DFT results

According to HSE06 hybrid DFT, CaMgTaN3 in P21/m has a computed minimum direct band gap of 2.029 eV.

According to DFT (PBEsol), cubic AlBa<sub>2</sub>O<sub>6</sub>Ru in Fm-3m (remark: not the ground state) has an elastic stiffness coefficient c<sub>44</sub> of 124.1 GPa, a largest local spin magnetic moment μ<sub>spin</sub> of 1.459 μ_B, a Poisson's ratio (Hill) of 0.256, a longitudinal sound speed in the polycrystalline material of 6.675 km s⁻¹, a transverse elastic wave velocity in the polycrystal of 3.822 km s⁻¹ and a Debye characteristic temperature from elastic data of 550.8 K.

According to DFT-LDA, the (110) surface of cubic RuSnTiV in F-43m (d<sub>slab</sub> = 4.4 Å) has a density of states within about 0.2 eV of the Fermi energy of 1.167 states/eV per atom, a spin polarization near E<sub>F</sub> of 22.67 % and a largest local spin magnetic moment μ<sub>spin</sub> of 1.913 μ_B.

At the PET-OMat-S (machine-learned potential) level, orthorhombic AlFeMn<sub>2</sub>Nb<sub>2</sub> in Cmcm shows a transverse elastic wave velocity in the polycrystal of 3.262 km s⁻¹ and a Debye characteristic temperature from elastic data of 451.9 K.

According to r2SCAN meta-GGA, Ag6AsPO8 in R3 has a m<sub>e</sub>* of 0.53 mₑ.

According to TM, the (110) surface of cubic AuZn<sub>2</sub>Zr in Fm-3m (d<sub>slab</sub> = 6.7 Å) has a vacuum work function of 4.26 eV.

At the PBE0@PBE level, the (110) surface of zinc-blende cadmium(II) selenide in F-43m (d<sub>slab</sub> = 6.5 Å) shows a computed minimum direct band gap of 2.978 eV. Experiment gives bulk CdSe (sphalerite, F-43m) a band gap of 1.7 eV (300 K, direct).

At the PET-OMat-S (machine-learned potential) level, the (001) surface of tetragonal GeTi<sub>2</sub> in I4/mmm (d<sub>slab</sub> = 14.3 Å) shows a surface energy of 1.38 J m-2.

According to MACE-MPA-0 (machine-learned potential), the (100) surface of orthorhombic AgAl<sub>3</sub> in Pmmn (d<sub>slab</sub> = 8.7 Å) has a surface energy of 0.84 J m-2.

According to PET-OMAD-S (machine-learned potential), rhombohedral SSc<sub>2</sub>Te in R3m has an elastic stiffness coefficient c<sub>44</sub> of 66.13 GPa, a Poisson's ratio (Hill) of 0.232, a longitudinal sound speed in the polycrystalline material of 5.550 km s⁻¹, a transverse elastic wave velocity in the polycrystal of 3.277 km s⁻¹ and a Debye characteristic temperature from elastic data of 395.6 K.

According to r2SCAN+D3(BJ), an atomically thin sheet of rhombohedral scandium(I) chloride in R-3m (layer number N = 1) has a mean NN distance of 2.572 angstrom, an out-of-plane distance between the outermost atoms of 5.723 angstrom and a cell parameter a of 3.501 angstrom.

According to HSE06 hybrid DFT, a Pb dopant on a Pt site in orthorhombic NbPt<sub>2</sub> in Immm (substitution level 1/18) has a substitution energy of 2.08 eV.